DFT results

Task: estimate the DD-PBE0 result for oxygen interstitial (O_i) in low-density amorphous InGaZnO4, density 4.75 g/cc (at a site where it rests at charge 0 as a peroxide ion, with O bonded to Ga at 1.90 Å, Ga at 1.95 Å, and O bonded to Zn at 2.07 Å, In at 2.33 Å, Fermi level at the conduction band minimum, against ½O2) (remark: a learned potential made the glass; not checked against measurements, and a related check on crystals missed; one site in one model).
Answer: defect formation energy, q = 0 1.00 eV and defect formation energy, q = -2 -2.39 eV

Task: estimate the rev-vdW-DF2 result for Co(cyclo[CCHCHCHCH])(CO)2 adsorbed on Si-terminated CoSi2(111) (remark: this method missed its lab check; some starts fell apart, so it may be short-lived).
Answer: ΔE_form (ref. Co(s), CH4(g), H2O(g), H2(g)) 8.76 eV

Task: estimate the optB88-vdW//rev-vdW-DF2 result for AlF2 adsorbed on the (110) facet of Al3Ti with Al as the terminating layer (remark: the same calculation in rev-vdW-DF2 missed its lab check).
Answer: formation energy relative to Al(s), HF(g) and H2(g) -4.08 eV

Q: What does r²SCAN give for a silicon vacancy (V_Si) in the vicinity of the Si(001)-HfO2 interface (8.5 Å into the Si from interface 1, the upper (001) face of Si against HfO2, at a site bonded to 4 Si, Fermi level at the VBM of Si, against Si) (remark: one site in one model; the defect moves or rebonds away from this site; not converged with the cell's size; not checked against measurements)?
A: The formation energy (q = -1) is 4.44 eV.

Task: estimate the r²SCAN result for a substitutional nitrogen impurity (N_O) in an amorphous oxide of In and Ga in the atomic ratio 1:1 (at an O site originally bonded to Ga at 1.82 Å, In at 2.03 Å, Ga at 2.11 Å, Fermi level at the conduction band minimum, against ½N2 and ½O2) (remark: a learned potential made the glass; not checked against measurements, and a related check on crystals missed; one site in one model; includes a lasting rearrangement of the glass).
Answer: defect formation energy, q = -1 3.86 eV

Task: estimate the r²SCAN+rVV10//rev-vdW-DF2 result for atomic Si on Si-precovered Rh(211) (20.6 Si/nm²) (lateral cell area: 1.07 nm²) (remark: the same calculation in rev-vdW-DF2 missed its lab check on clean surfaces; the surface itself rearranges; the layer rearranges into a lower form than its reference; an adsorbed state may be short-lived; the layer has a lower arrangement that the search missed; the slab's lower magnetic state isn't used).
Answer: formation energy ΔEf with respect to gaseous SiH4 and H2 0.11 eV and ΔΔE_ads vs. clean surface (positive = weaker binding) 2.73 eV

Q: What does optB88-vdW//rev-vdW-DF2 give for Ni(CH3C(CH2)CH3)(tmeda)Cl adsorbed on Al/Ni-terminated NiAl(110) (tmeda: tetramethylethylenediamine) (remark: the same calculation in rev-vdW-DF2 missed its lab check)?
A: The formation energy with Ni(s), CH4(g), NH3(g), HCl(g) and H2(g) as reference species is 7.04 eV.

Q: What does r²SCAN+rVV10//rev-vdW-DF2 give for the cyclic surface species cyclo[CH(SiCl2)CHCHCHCH] on the mixed cobalt/silicon-terminated CoSi(100) face (remark: the same calculation in rev-vdW-DF2 missed its lab check; the slab's lower magnetic state isn't used)?
A: The formation energy ΔEf with respect to gaseous HCl, SiH4, CH4 and H2 is 2.39 eV.

Q: What does optB88-vdW//rev-vdW-DF2 give for cyclo[CCCHCHCHCH]* on Ir(111) (remark: the same calculation in rev-vdW-DF2 missed its lab check)?
A: The formation energy ΔEf with respect to gaseous CH4 and H2 is 5.89 eV.

Q: What does HSE06 give for near-interfacial oxygen vacancy in the SiO2/Si(110) system (in a-SiO2 3.5 Å from interface 1, at a site bound to 2 Si, Fermi energy at the Si valence-band edge, against the isolated O2 molecule) (remark: one site in one model; not converged with the cell's size; not checked against measurements)?
A: The formation energy (q = +2) is 8.05 eV.

Task: estimate the RPBE//rev-vdW-DF2 result for SiCl2N(C(CH3)(NCH3))(CH3)/δ-Ni2Si(100) (Ni-terminated, cell axes b < a < c) (remark: the same calculation in rev-vdW-DF2 missed its lab check).
Answer: E_f vs. CH4(g), NH3(g), SiH4(g), HCl(g) and H2(g) 2.77 eV

Q: What does optB88-vdW//rev-vdW-DF2 give for RhI adsorbed on Al/Rh-terminated RhAl(110) (remark: the same calculation in rev-vdW-DF2 missed its lab check)?
A: The formation energy relative to Rh(s), HI(g) and H2(g) is -1.16 eV.

Q: What does r²SCAN+rVV10//rev-vdW-DF2 give for CH(ads) on F-precovered Ru(0001) with an F areal density of 7.9 × 10^14 cm⁻² (lateral cell area: 1.02 nm²) (remark: the same calculation in rev-vdW-DF2 missed its lab check on clean surfaces)?
A: The formation energy ΔEf with respect to gaseous CH4 and H2 is 0.54 eV and the ΔΔE_ads vs. clean surface (positive = weaker binding) is 0.10 eV.

Q: What does HSE06 give for interstitial F in amorphous In-Ga-Zn oxide (In:Ga:Zn = 1:4:1) (mean over sites, Fermi level at the conduction band minimum, against ½F2) (remark: a learned potential made the glass; not checked against measurements)?
A: The defect formation energy, q = -1 is -3.40 eV.

Task: estimate the RPBE//rev-vdW-DF2 result for MoO2(CH3)Cl adsorbed on Mo(110) (remark: the same calculation in rev-vdW-DF2 missed its lab check).
Answer: formation energy with Mo(s), CH4(g), HCl(g), H2O(g) and H2(g) as reference species -1.69 eV

Task: estimate the HSE06 result for F_i in a-In-Ga-O (In:Ga = 1:5) (site of a twofold-coordinated fluoride anion at charge -1, F–Ga distances of 1.87 and 2.16 Å, Fermi energy at the conduction band edge, with respect to ½F2) (remark: a learned potential made the glass; not checked against measurements; one site in one model).
Answer: defect formation energy, q = -1 -3.16 eV

Task: estimate the HISS result for H_O (one H on an O site) in amorphous In-Ga-Zn oxide with In:Ga:Zn = 2:1:2 (site mean, EF set to the CBM, μ values = ½E(O2) and ½E(H2)) (remark: a learned potential made the glass; not checked against measurements; some of its traps are shallow in r2SCAN, and may ionise in a larger cell).
Answer: defect formation energy, q = -1 4.63 eV

Q: What does r²SCAN give for an N vacancy near the interface of SiO2 on GaN(1-100) (0.6 Å into the GaN from interface 2, at a site bonded to 3 Ga + 1 Si, Fermi level at the VBM of GaN, against N2 molecules) (remark: one site in one model; the defect moves or rebonds away from this site; includes a wider rearrangement of the stack; not converged with the cell's size; not checked against measurements)?
A: The formation energy (q = +3) is 0.02 eV and the formation energy (q = +2) is 0.97 eV.

Task: estimate the rev-vdW-DF2 result for SiBrN(CH3)2 adsorbed on the (10-12) facet of TaSi2 with Si as the terminating layer (remark: this method missed its lab check).
Answer: E_f vs. CH4(g), NH3(g), SiH4(g), HBr(g) and H2(g) -0.84 eV

Q: What does rev-vdW-DF2 give for BF/Pt(111) (remark: this method missed its lab check)?
A: The energy of formation from BH3(g), HF(g) and H2(g) is -3.53 eV.

Task: estimate the RPBE//rev-vdW-DF2 result for CH3C(C)NC adsorbed on the Al/Co termination of CoAl(110) (remark: the same calculation in rev-vdW-DF2 missed its lab check; the program warned about an electronic state).
Answer: energy of formation from CH4(g), NH3(g) and H2(g) 5.90 eV

Q: What does DD-PBE0 give for N on O's site in amorphous Ga-Zn oxide (Ga:Zn = 2:1) (at an O site originally bonded to Ga at 1.87 Å, Ga at 1.90 Å, Ga at 1.94 Å, Fermi level at the conduction band minimum, against ½N2 and ½O2) (remark: a learned potential made the glass; not checked against measurements, and a related check on crystals missed; one site in one model)?
A: The defect formation energy, q = +1 is 7.01 eV and the defect formation energy, q = -1 is 2.28 eV.

Q: What does r²SCAN+rVV10//rev-vdW-DF2 give for NH adsorbed on the (111) facet of NiSi2 with Si as the terminating layer (remark: the same calculation in rev-vdW-DF2 missed its lab check)?
A: The formation energy ΔEf with respect to gaseous NH3 and H2 is 0.58 eV.

Task: estimate the DD-PBE0 result for H_O (one H on an O site) in amorphous In-Ga-Zn oxide with In:Ga:Zn = 4:2:3 (site mean, EF set to the CBM, μ values = ½E(O2) and ½E(H2)) (remark: a learned potential made the glass; not checked against measurements).
Answer: defect formation energy, q = +1 3.40 eV

Task: estimate the optB88-vdW//rev-vdW-DF2 result for Ti(HI)N adsorbed on the N/Ti termination of TiN(100) (remark: the same calculation in rev-vdW-DF2 missed its lab check).
Answer: ΔE_form (ref. Ti(s), HI(g), NH3(g), H2(g)) 0.01 eV

Q: What does rev-vdW-DF2 give for atomic Ti adsorbed on Si-terminated C54-TiSi2(111) precovered with 8.8 Si per nm² (1.36 nm² cell) (remark: this method missed its lab check on clean surfaces)?
A: The ΔE_form vs. Ti(s) is -0.66 eV and the ΔΔE_ads vs. clean surface (positive = weaker binding) is -0.43 eV.

Task: estimate the HSE06 (relaxed in HSE06) result for an interstitial O2 molecule in amorphous In-Zn oxide (In:Zn = 1:5) (at a site beside a void where it rests at charge 0 as a triplet O2 molecule, with O bonded to In at 2.62 Å, and O bonded to Zn at 2.44 Å, Fermi level at the conduction band minimum, against O2 gas) (remark: a learned potential made the glass; not checked against measurements, and a related check on crystals missed; without dispersion; one site in one model).
Answer: defect formation energy, q = 0 1.06 eV

Q: What does optB88-vdW//rev-vdW-DF2 give for Mo(C6H6) bound to the (001) face of β-Mo2N terminated by both molybdenum and nitrogen (remark: the same calculation in rev-vdW-DF2 missed its lab check)?
A: The formation energy relative to Mo(s), CH4(g) and H2(g) is 5.94 eV.

Q: What does HSE06 give for a substitutional nitrogen impurity (N_O) in an amorphous oxide of In and Ga in the atomic ratio 1:2 (EF at CBM, vs. ½N2 and ½O2, original O-site coordination: 1 Ga (1.82 Å) + 2 In (2.10, 2.21 Å)) (remark: a learned potential made the glass; not checked against measurements, and a related check on crystals missed; a single hole may be bound too weakly; one site in one model)?
A: The defect formation energy, q = 0 is 4.55 eV.

Task: estimate the rev-vdW-DF2 result for AlHCp adsorbed on Al/Sc-terminated Al3Sc(111) (remark: this method missed its lab check).
Answer: formation energy relative to Al(s), CH4(g) and H2(g) 4.68 eV

Task: estimate the HSE06 result for an O vacancy in amorphous In-Zn oxide (In:Zn = 1:2) (mean over sites, Fermi level at the conduction band minimum, against ½O2) (remark: a learned potential made the glass; not checked against measurements).
Answer: defect formation energy, q = +2 2.66 eV

Task: estimate the RPBE//rev-vdW-DF2 result for Co(CH3N(CH3)CH2CHN(CH3)CH3) adsorbed on Co(0001) (remark: the same calculation in rev-vdW-DF2 missed its lab check).
Answer: ΔE_form (ref. Co(s), CH4(g), NH3(g), H2(g)) 8.71 eV